First-principles data

Compound  Symmetry  Method  Volume [Å³/atom]
CuKRb2O2  Pnnm, no. 58  DFT-r2SCAN  22.7
HgCoS4C4N4  I-4, no. 82  DFT-r2SCAN  20.2